Simulation summary

[PBE+D3(BJ)] V2SSe2 (P-3m1), at 1 GPa: total magnetic moment per atom = 0.8 μB per atom
[LAK] wurtzite AlN (P63mc), at 10 GPa: compression modulus = 246 GPa [experimental value: AlN (4-coordinated, P63mc) at ambient pressure: bulk modulus 194 GPa]